- monoclinic SnHfSi2O8 in P2/m, monoclinic: r2SCAN+rVV10 energy of formation -2.76 eV per atom
- tetragonal LaIr2Zn2 in I4/mmm, tetragonal: hybrid DFT (HSE06) (remark: doubtful: it includes the strain energy of another functional's geometry) energy of formation -0.45 eV per atom